DFT results

1. OH-terminated m-HfO2(-111) (terminal OH: 2.3 nm⁻², bridging OH: 2.3 nm⁻²), N atom (in C8H25N4Sn; bonded to 2 C and Sn, and to Hf of the surface; one of 2 alike) of reacted Sn(NMe2)4 (turned into C8H25N4Sn (with H from the slab, on Hf and O)), surface coverage 0.76 nm⁻²: PBEsol ΔSCF on r²SCAN+rVV10 geometries (remark: its lab check passed, but had no case like this; other products may be lower) binding energy E_b of the nitrogen 1s level with respect to the vacuum level of the surface without adsorbates (calibrated to one measured line) 403.49 eV
2. α-cristobalite SiO2(101) slab with single (Q3) silanols at a coverage of 4.9 nm⁻², N atom (in C10H29N4Ta; bonded to C and Ta) of reacted Ta(NtBu)(NMe2)3 (turned into C10H29N4Ta (with H2 from the slab, on O)), surface coverage 0.61 nm⁻²: r²SCAN ΔSCF on r²SCAN+rVV10 geometries (remark: its lab check passed, but had no case like this; other products may be lower) binding energy E_b of the nitrogen 1s level with respect to the vacuum level of the surface without adsorbates (calibrated to one measured line) 402.83 eV
3. TiN(111), with a full layer of NH in the places of the next N, surface N atom (bonded to 3 Ti, and to Hf of the adsorbate; level with the adsorbate-free surface's top heavy atom) beside the adsorbed product of the step N-H* + HfCl4 → N-HfCl3* + HCl, coverage 1.08 per nm²: PBEsol ΔSCF on r²SCAN+rVV10 geometries (remark: its lab check passed, but had no case like this; an idealized termination; the product may have lower forms) nitrogen 1s electron binding energy below the Fermi level after calibration against a single experimental peak 396.20 eV, N 1s CLS relative to the substrate component -1.23 eV
4. amorphous Si3N4 with areal densities of 4.3 × 10¹⁴ NH2/cm² and 4.3 × 10¹⁴ NH/cm², surface N atom (bonded to 2 H and Si, and to Zr of the adsorbate; donating 2 H bonds to N; 0.8 Å below the adsorbate-free surface's top heavy atom) beside intact adsorbed ZrCp(NMe2)3, surface coverage 0.86 nm⁻²: PBEsol ΔSCF on r²SCAN+rVV10 geometries (remark: its lab check passed, but had no case like this; one small patch, and a learned potential made the glass; the surface is metastable, as it has a lower form; partly dissociated, with a bond stretched by over 18%; a bond of the surface opens) binding energy E_b of the nitrogen 1s level with respect to the vacuum level of the surface without adsorbates (calibrated to one measured line) 402.65 eV, N 1s CLS relative to the substrate component 1.48 eV
5. clean (110) surface of molybdenum, N atom (in NH2; bonded to 2 H, and to 2 Mo of the surface; one of 2 alike) of the adsorbed product of the step N2H4 → NH2* + NH2* (N2H4 dissociates at its N-N bond), surface coverage 0.89 nm⁻²: PBEsol ΔSCF on r²SCAN+rVV10 geometries (remark: the product may have lower forms) nitrogen 1s electron binding energy below the Fermi level after calibration against a single experimental peak 398.16 eV
6. bare Ru(0001), N atom (bonded to 3 H, and to Ru of the surface) of intact adsorbed NH3, coverage 0.99 per nm²: PBEsol ΔSCF on r²SCAN+rVV10 geometries nitrogen 1s electron binding energy below the Fermi level after calibration against a single experimental peak 399.86 eV
7. bare C54-TiSi2(001), N atom (bonded to 2 C and Hf) of intact adsorbed HfCp(NMe2)3, coverage 0.64 per nm²: PBEsol ΔSCF on r²SCAN+rVV10 geometries (remark: its lab check passed, but had no case like this; the thin slab distorts; the surface is metastable, as it has a lower form; partly dissociated, with a bond stretched by over 18%; the hole is probably overscreened in this small cell; a charge-transfer final state, so the main line may lie higher) nitrogen 1s electron binding energy below the Fermi level after calibration against a single experimental peak 398.24 eV
8. bare α-Al2O3(0001), N atom (in H8NSi3; bonded to 3 Si, and to Al of the surface) of reacted trisilylamine (split into H8NSi3 (on Al and O) and H (on Al)), coverage 0.73 per nm²: PBEsol ΔSCF on r²SCAN+rVV10 geometries (remark: its lab check passed, but had no case like this; other products may be lower) binding energy E_b of the nitrogen 1s level with respect to the vacuum level of the surface without adsorbates (calibrated to one measured line) 402.78 eV
9. Cl-covered Si(100)-p(2×1) with all dimers doubly occupied (one Cl per dimer Si), N atom (bonded to 2 C, and to Si of the surface) of intact adsorbed imidazole, surface coverage 0.85 nm⁻²: PBEsol ΔSCF on r²SCAN+rVV10 geometries (remark: a bond of the surface opens) binding energy E_b of the nitrogen 1s level with respect to the vacuum level of the surface without adsorbates (calibrated to one measured line) 406.25 eV
10. bare Ge(100), with buckled dimers (p(2×2)), N atom (bonded to 2 C and Si, and to Ge of the surface) of intact adsorbed SiMe3(NMe2), coverage 0.78 per nm²: PBEsol ΔSCF on r²SCAN+rVV10 geometries (remark: its lab check passed, but had no case like this) binding energy E_b of the nitrogen 1s level with respect to the vacuum level of the surface without adsorbates (calibrated to one measured line) 404.67 eV
11. metal-insulator-metal stack (amorphous HfO2, TiN(001) electrodes, O excess of 5.2 atoms/nm²), added N atom (bonded to 1 Ti at 1.74 Å and 2 Hf at 2.14 to 2.75 Å; 2.1 Å into the amorphous HfO2 from the electrode's outer plane) at N on O's site (2.1 Å into the amorphous HfO2 from the electrode's outer plane) in a stack: r²SCAN ΔSCF (remark: atoms' shifts narrowly missed their lab check; one small model of the interface; the stack has a lower, rebuilt form) N 1s CEBE (zero at E_F, scale calibrated to one measured line) 395.08 eV, E_B(N 1s) − mean E_B(N 1s, defect-free electrode interior) -2.21 eV
12. clean CoSi2(111) surface with Si–Co–Si trilayer termination, N atom (bonded to 3 Si of the surface) of adsorbed atomic N, surface coverage 0.91 nm⁻²: PBEsol ΔSCF on r²SCAN+rVV10 geometries (remark: its lab check passed, but had no case like this; a bond of the surface opens) nitrogen 1s electron binding energy below the Fermi level after calibration against a single experimental peak 396.82 eV
13. clean (110) surface of tungsten, N atom (bonded to 2 C and Si, and to W of the surface) of intact adsorbed SiMe3(NMe2), surface coverage 0.88 nm⁻²: r²SCAN ΔSCF on r²SCAN+rVV10 geometries (remark: its lab check passed, but had no case like this) nitrogen 1s electron binding energy below the Fermi level after calibration against a single experimental peak 399.62 eV
14. gaseous 1,2,4-triazole, N atom (bonded to 2 C), gas phase, single molecule: r²SCAN ΔSCF on r²SCAN+rVV10 geometries N 1s binding energy (referenced to the vacuum level, calibrated to one measured line) 405.01 eV, nitrogen 1s core-electron binding energy shift (ΔCEBE) from N bonded to 3 H in gaseous NH3 -0.51 eV, N 1s initial-state shift vs. N bound to 3 H in NH3(g) 0.60 eV, core-hole screening part of the N 1s CLS relative to N coordinated to 3 H in an isolated NH3 molecule -1.11 eV
15. clean (111) surface of iridium, N atom (bonded to 2 H, and to 2 Ir of the surface) of intact adsorbed NH2, surface coverage 0.98 nm⁻²: r²SCAN ΔSCF on r²SCAN+rVV10 geometries nitrogen 1s electron binding energy below the Fermi level after calibration against a single experimental peak 398.40 eV
16. clean cubic TaN(100) in a distorted geometry, N atom (bonded to H and 2 Si, and to Ta of the surface) of intact adsorbed SiMe3(NHSiMe3), surface coverage 0.65 nm⁻²: r²SCAN ΔSCF on r²SCAN+rVV10 geometries (remark: its lab check passed, but had no case like this; the thin slab distorts; the surface is metastable, as it has a lower form; the slab is probably too thin, so it may be 0.4 eV off; at best metastable, as a reacted form is lower; the hole is probably overscreened in this small cell) nitrogen 1s electron binding energy below the Fermi level after calibration against a single experimental peak 399.79 eV, N 1s CLS relative to the substrate component 1.37 eV, N 1s core-level shift from the substrate line (final-state part only) 1.44 eV